crystal & symmetry & theory & lattice constant a [Å] & lattice constant c [Å] & density [g/cm³] & mean distance to the nearest neighbour [Å] & shortest distance from Ge to its first shell of neighbours [Å] & longest distance from Ge to its first shell of neighbours [Å] \\
\hline
Ge$_{9}$Si & R3m & PBE & 4.049 & 49.53 & 4.830 & 2.469 & 2.426 & 2.497 \\